Calculated properties

[at 0 K, r2SCAN+rVV10] monoclinic As2SeS2 (P2_1, monoclinic): largest clamped electro-optic coefficient = 9.44 pm/V, highest clamped EO figure of merit n³r = 192.3 pm/V, clamped n³r/ε in the optimal direction (ε parallel to the applied field) = 18.06 pm/V
[at 0 K, r2SCAN+rVV10] tetragonal KLiHgS2 (I-4m2, tetragonal): largest clamped electro-optic coefficient = 5.28 pm/V, highest clamped EO figure of merit n³r = 59.6 pm/V, clamped n³r/ε in the optimal direction (ε parallel to the applied field) = 4.83 pm/V
[at 0 K, r2SCAN+rVV10] wurtzite ZnTe (P63mc): largest clamped electro-optic coefficient = 4.16 pm/V, highest clamped EO figure of merit n³r = 89.8 pm/V, clamped n³r/ε in the optimal direction (ε parallel to the applied field) = 8.73 pm/V
[at 0 K, r2SCAN] monoclinic NaAgWO4 (P2_1, monoclinic): largest clamped electro-optic coefficient = 21.78 pm/V, clamped n³r along the optimal direction = 180.4 pm/V, largest clamped electro-optic figure of merit n³r/ε with ε along the field = 11.34 pm/V
[at 0 K, r2SCAN] LaSnO2Cl (I4mm): largest clamped electro-optic coefficient = 5.80 pm/V, highest clamped EO figure of merit n³r = 58.2 pm/V, largest clamped electro-optic figure of merit n³r/ε with ε along the field = 6.28 pm/V
[at 0 K, r2SCAN] tetragonal Ba(N3)2 (I422, tetragonal): largest clamped electro-optic coefficient = 0.00 pm/V, clamped n³r along the optimal direction = 0.0 pm/V, largest clamped electro-optic figure of merit n³r/ε with ε along the field = 0.00 pm/V
[at 0 K, r2SCAN+rVV10] LiVMoO6 (R3): largest clamped electro-optic coefficient = 26.66 pm/V, highest clamped EO figure of merit n³r = 333.4 pm/V, clamped n³r/ε in the optimal direction (ε parallel to the applied field) = 19.76 pm/V
[at 0 K, r2SCAN] rhombohedral YBi(BO3)2 (R32, rhombohedral): largest clamped electro-optic coefficient = 3.98 pm/V, clamped n³r along the optimal direction = 30.2 pm/V, largest clamped electro-optic figure of merit n³r/ε with ε along the field = 2.15 pm/V